* La6RhZn2 (space group P-62m), neutral O interstitial, 27-atom cell: vdW-DF2 DOS within ~0.4 eV of EF 1.188 states/eV per atom
* MgBiO3 (space group R3, #146), Na-for-Mg substitution (site 2 of 2), 1 in 8: DFT-HSE06 theoretical gap between the highest occupied and lowest unoccupied levels 1.093 eV, M_tot per cell 1 μ_B, maximum spin magnetic moment on a single atom 0.185 μ_B
* PbZnS2 (space group P3m1, #156), P-for-S substitution (site 4 of 4), 1 in 16: PBEsol+D3 (remark: doubtful) M_tot per cell 0.138 μ_B, maximum spin magnetic moment on a single atom 0.018 μ_B
* Sn5Ge8Si (space group Imm2, #44): r²SCAN+SOC DOS within ~0.4 eV of EF 0.067 states/eV per atom
* (110)-oriented ordered InP0.5Sb0.5 surface (space group I-42d, #122), 6.6 Å film: DFT-HSE06 theoretical band-gap energy 0.87 eV
* ScNbCo2Sb2 (space group Pmn2_1, #31), neutral antisite Nb on the Sb sublattice (4-fold site), 24-atom cell: DFT-HSE06 theoretical max. energy gap near EF 1.090 eV, theoretical gap between the highest occupied and lowest unoccupied levels 1.090 eV
* Zn4P6N12O (space group I-43m, #217), In-for-Zn substitution, 1 in 8: DFT-r2SCAN M_tot per cell 1 μ_B, maximum spin magnetic moment on a single atom 0.193 μ_B
* zinc blende InAs, Re-for-In substitution, 12.5% Re: DFT (LDA) theoretical gap between the highest occupied and lowest unoccupied levels 0.000 eV
* AgCl4 (space group C2/m, #12): DFT (LDA) DOS within ~0.4 eV of EF 0.422 states/eV per atom
* (001)-oriented ZrPtGe surface (space group Pnma, #62), 3.8 Å film: DFT-PBEsol surface energy per unit area 2.07 J/m2
* BaRhZn2 (space group R3m, #160): PET-OMat-S (machine-learned potential) lowest optical phonon frequency at Γ (imaginary shown as negative) 42.69 cm⁻¹
* RuZn2Si, (10-10) film, about 10 Å thick (on the ordered crystal's own axes), with Co for the outermost Ru: BEEF-vdW theoretical band-gap energy 0.00 eV
* Pt11In5 (space group P2/m, #10), neutral antisite Pt on the In sublattice (next to 12 Pt), 32-atom cell: GAM DOS within ~0.4 eV of EF 0.633 states/eV per atom
* GeSi2N4 (space group P21/m): PBEsol+D3 V/N 11.1 A^3/atom
* ZnGaBi (space group F-43m): DFT-r2SCAN shear modulus (VRH average) 22.13 GPa, Hill-averaged Young's modulus 58.06 GPa, elastic constant C11 97.25 GPa, elastic constant C12 28.53 GPa, elastic constant C44 16.36 GPa, polycrystalline Poisson's ratio ν (Hill average) 0.312
* Ca2FeN2 (space group C2/m), (001) surface, 22.5 Å film: DFT-PBEsol (remark: not the ground state) surface energy per unit area 1.19 J/m2
* La2Au4AgGe3 (space group P-4m2), neutral Ag-on-Au antisite (site 3 of 3), 30-atom cell, from the pure elements: PET-MAD-S 1.6 (machine-learned potential) formation energy E_f 0.65 eV
* Al2O3 (space group P21/c), (010) surface, 12.0 Å film: rSCAN theoretical band-gap energy 3.98 eV; vs measured: bulk Al2O3 (phase not stated): band gap 8.8 eV (direct)
* W3VS7Te (space group P3m1, #156), neutral vacant S site (site 4 of 7), 36-atom cell, from the pure elements: r²SCAN+D3(BJ)-ATM formation energy E_f 3.66 eV
* Cd2Hg3S2Te3 (space group R3m), (11-20) surface, 6.6 Å film: DFT-HSE06 theoretical band-gap energy 1.71 eV
* Sn2Si6C5Ge3 (space group Pm, #6), neutral vacant Si site (site 3 of 6), 32-atom cell, from the pure elements: DFT-HSE06 (remark: doubtful: it includes the strain energy of another functional's geometry) formation energy E_f -1.49 eV
* BaLaNiBiO6 (space group Cm, #8): DFT-r2SCAN lattice parameter along the a axis 9.898 Å, b-axis length 5.752 Å, unit-cell edge length c 5.827 Å
* (010)-oriented NdO2 surface (space group C2/m, #12), 8.0 Å film: DFT-r2SCAN surface energy per unit area 1.02 J/m2
* W3PN2 (space group R32): DFT-r2SCAN theoretical band-gap energy 0.00 eV
* AgBi2Se3Cl (space group P21/m), (010) surface, 8.2 Å film: DFT-HSE06 theoretical smallest valence-to-conduction band gap at the same k-point 1.562 eV
* NbVI6 (space group P-31m, #162): HSE06+D3(BJ) theoretical max. energy gap near EF 0.862 eV, theoretical gap between the highest occupied and lowest unoccupied levels 0.862 eV, maximum spin magnetic moment on a single atom 2.660 μ_B
* Ga7N2P2As3 (space group P1, #1): r²SCAN+SOC theoretical max. energy gap near EF 0.666 eV, theoretical gap between the highest occupied and lowest unoccupied levels 0.666 eV
* LiO (space group Pnma), (110) surface, 7.9 Å film: DFT-r2SCAN electron affinity 2.11 eV
* ordered ZrS0.5Se1.5 (space group Pmn2_1, #31): PET-OMAD-S+D3(BJ) (machine-learned potential) V/N 22.5 A^3/atom
* Ta3Mo4 (space group I4/mmm, #139): DFT-PBEsol elastic constant C33 434.0 GPa, elastic constant C44 84.52 GPa, polycrystalline Poisson's ratio ν (Hill average) 0.322, polycrystalline longitudinal elastic wave velocity vl 5.391 km s⁻¹, speed of sound (shear waves, polycrystal) 2.765 km s⁻¹, Debye temperature from elastic constants 364.9 K
* D03 Ta3W (space group Fm-3m), (110) surface, 4.6 Å film: DFT-HSE06 DOS within ~0.2 eV of EF 1.049 states/eV per atom
* (010)-oriented ScInZnSe3 surface (space group P2_1/m, #11), 5.8 Å film: HSEsol ionization energy 5.02 eV